| Formula | System | Functional | θ_O-Ti-O [°] |
|---|---|---|---|
| gaseous TiF2(OH)2⁺ | doublet, cation of: difluorodihydroxotitanium | ωB97X-D3(BJ) | 99 |